Simulation summary

B2GP-PLYP-D3(BJ)//ωB97X-D3(BJ) run on the gas-phase dissociative electron attachment e⁻ + SnCl4(OH2) → SnCl4⁻ + H2O (remark: not checked against measurements) finished: thermochemical reaction threshold ΔE(0 K) = -2.21 eV
ωB97M-V//ωB97X-D3(BJ) run on gas-phase dissociative ionization e⁻ + Ru(MeCp)(NH2) → Ru(MeCp) + NH2⁺ + 2 e⁻ (remark: not checked against measurements) finished: thermochemical reaction threshold ΔE(0 K) = 15.05 eV
PBE0-D3(BJ)//ωB97X-D3(BJ) run on dissociative ionization of gaseous IrHCl3 into IrHCl2 + Cl⁺ + 2 e⁻ by electron impact (remark: not checked against measurements) finished: thermochemical reaction threshold ΔE(0 K) = 15.43 eV
B2GP-PLYP-D3(BJ)//ωB97X-D3(BJ) run on gas-phase ion-pair formation e⁻ + InMe2(NEtMe) → InMe(NEtMe)⁺ + CH3⁻ + e⁻ (remark: not checked against measurements) finished: thermochemical reaction threshold ΔE(0 K) = 8.55 eV
r2SCAN-D4//ωB97X-D3(BJ) run on gas-phase dissociative ionization e⁻ + MoCpCl → MoCp⁺ + Cl + 2 e⁻ (remark: not checked against measurements) finished: thermochemical reaction threshold ΔE(0 K) = 11.20 eV
B2GP-PLYP-D3(BJ)//ωB97X-D3(BJ) run on EI fragmentation InCl(NH2) + e⁻ → [NH2]⁺ + InCl + 2e⁻ (gas phase) (remark: not checked against measurements) finished: thermochemical reaction threshold ΔE(0 K) = 11.93 eV
B2GP-PLYP-D3(BJ)//ωB97X-D3(BJ) run on gas-phase dissociative electron attachment e⁻ + SiMe3(NHSiMe3) → SiMe3⁻ + NHSiMe3 (remark: not checked against measurements) finished: thermochemical reaction threshold ΔE(0 K) = 4.19 eV
PBE0-D3(BJ)//ωB97X-D3(BJ) run on the gas-phase dissociative electron attachment e⁻ + GeF3(OH) → GeF2(OH) + F⁻ (remark: not checked against measurements) finished: thermochemical reaction threshold ΔE(0 K) = 1.93 eV
ωB97M-V//ωB97X-D3(BJ) run on H⁻ + BiH⁺ ion-pair channel of gas-phase BiH2 under electron impact (remark: not checked against measurements) finished: thermochemical reaction threshold ΔE(0 K) = 9.42 eV
B2GP-PLYP-D3(BJ)//ωB97X-D3(BJ) run on the gas-phase dissociative ionization e⁻ + SnCl3(NEt2) → SnCl3⁺ + NEt2 + 2 e⁻ (remark: not checked against measurements) finished: thermochemical reaction threshold ΔE(0 K) = 11.28 eV
PBE0-D3(BJ)//ωB97X-D3(BJ) run on Cl⁻ + Hf(GeH3)Cl2⁺ ion-pair channel of gas-phase Hf(GeH3)Cl3 under electron impact (remark: not checked against measurements) finished: thermochemical reaction threshold ΔE(0 K) = 9.17 eV
CCSD(T)//ωB97X-D3(BJ) run on dissociation of an isolated NiPr molecule into (CH3)2CN and H⁻ upon capture of a free electron, parent molecule: isopropylnitrene (remark: not checked against measurements) finished: thermochemical reaction threshold ΔE(0 K) = 0.42 eV